formula	symmetry	system	theory	wavenumber below which modes carry 50% of the heat in a polycrystal with 100 nm grains [1/cm]	wavenumber below which modes carry 90% of the heat in a polycrystal with 100 nm grains [1/cm]
3R-AgRhO2	-	calculated at 300 K	r2SCAN	154	269
BaMg2(PO4)2	#148	calculated at 600 K	r2SCAN	145	464
beryl (Be3Al2Si6O18)	-	calculated at 600 K	r2SCAN	107	331
Pt2AlCrO8	#71	calculated at 600 K	r2SCAN	131	262